Formula, Symmetry, System, Theory, Remark, Vertical emission energy if radiative (electron capture at charge +5) [eV]
monoclinic HfO2, P21/c, "Se on O's site, on the O site with 4 Hf neighbours at a mean 2.20 Å, net spin 1 μB at charge +5 and 0 μB at charge +4", HSE06, it has rearranged away from the named sites; one charge is never the lowest (negative U); an unsure charge correction; such energies were too low in their lab check, 4.72